Simulation summary

crystal; symmetry; case; method; remark; result
Mg2AuAg; Fm-3m, #225; -; r2SCAN+rVV10; -; "near-Fermi-level density of states (DOS, window half-width ≈ 0.2 eV) 0.246 states/eV per atom; Fermi velocity averaged over the Fermi surface 13.51 10⁵ m/s"
InAgO; P4/mmm, #123; -; PBEsol; -; E_f -0.26 eV atom⁻¹
TaNbCN; P4/mmm; -; PBEsol; -; "unit-cell parameter a 3.115 Å; c-axis lattice parameter 4.418 Å; mass per unit volume 11.62 g/cm^3; mean nearest-neighbor separation 2.202 Å"
IrPd2NiGe2; P-4m2, #115; -1.2% [100] uniaxial strain; PBEsol; -; "c-axis lattice parameter 6.372 Å; mass per unit volume 11.82 g/cm^3; mean nearest-neighbor separation 2.422 Å; distance from germanium to the closest atom in its first coordination shell 2.417 Å; first-shell Ge bond distance (max.) 2.703 Å; average strain perpendicular to the loading direction 0.494 %"
β-HgS; -; -; WC; doubtful: it includes the strain energy of another functional's geometry; relative energy E_rel vs. the P63mc (form 1) polymorph -1.59 meV atom⁻¹
ordered W0.5Mo0.5N; P3m1, #156; +1.2% [11-20] uniaxial strain; PBEsol; -; "unit-cell parameter a 2.836 Å; c-axis lattice parameter 11.38 Å; mass per unit volume 12.79 g/cm^3; mean nearest-neighbor separation 2.145 Å; distance from tungsten to the closest atom in its first coordination shell 2.121 Å; first-shell W bond distance (max.) 2.234 Å"
ordered In0.4Al0.6P; Imm2, #44; biaxially strained by -2% in the (100) plane; PBEsol; -; minimum optical phonon frequency ω_min at the Γ point (imaginary modes negative) 58.96 1/cm
In6GaP7; R3m, #160; -; PBE; -; me* 0.07 m0
Tl2MnGeTe4; I-42m, #121; -; PBEsol; -; total magnetic moment per atom 0.00 μB/atom
W2ReO9; P-3m1; -; r2SCAN+rVV10; doubtful: it includes the strain energy of another functional's geometry; E_f -2.09 eV atom⁻¹
BaCaTi2O6; P4/mmm, #123; 67% unlike-species pairs, P4/mmm ordering; MACE-MPA-0+D3(BJ) (machine-learned potential); -; volume 12.2 Å³/atom
ordered W0.5Mo0.5Ru3; P-6m2, #187; biaxially strained by -1.5% in the (11-20) plane; PBE; -; calculated bandgap 0.00 eV
Ta2V3CN4; P3m1, #156; -; PBE; -; "unit-cell parameter a 2.865 Å; c-axis lattice parameter 13.74 Å; mass per unit volume 9.910 g/cm^3; mean nearest-neighbor separation 2.120 Å; distance from vanadium to the closest atom in its first coordination shell 2.084 Å; first-shell V bond distance (max.) 2.142 Å"
ordered SnS1.6Se0.4; P-3m1, #164; -; PBEsol; -; me* 0.34 m0
Mg3H4O5; P-3m1, #164; +1% [1-100] uniaxial strain; PBE0@PBE; -; calculated bandgap 6.73 eV
Ni2Cr2O7; C2/m, #12; -; PBE+U; -; E_f -1.54 eV atom⁻¹
SnSi2; P6/mmm, #191; -; r2SCAN+D3(BJ); -; calculated bandgap 0.00 eV
PtAg; P-6m2; +1.5% uniaxial strain along [0001]; WC; -; volume 15.9 Å³/atom
TiGeS2Se2; -; sheet; MACE-MPA-0 (machine-learned potential); -; average in-plane Young's modulus of the sheet 56.07 N/m
Sn4S4Se3Te; P3m1, #156; +2% [11-20] uniaxial strain; PBE+D3(BJ); -; volume 24.8 Å³/atom
MgInP2C2; Pmm2, #25; -; PBE; doubtful; near-Fermi-level density of states (DOS, window half-width ≈ 0.2 eV) 0.288 states/eV per atom
brownmillerite Sr2In2O5; -; +1.6% [100] uniaxial strain; TPSS; doubtful; harmonic average of the effective mass of holes over crystal directions 0.730 m0
BaHfH6; R-3m; at 3 GPa; PET-OMAD-S (machine-learned potential); -; volume 8.5 Å³/atom
Ti2WNiSi4; Pm, #6; biaxially strained by -3% in the (100) plane; PBEsol; -; volume 13.4 Å³/atom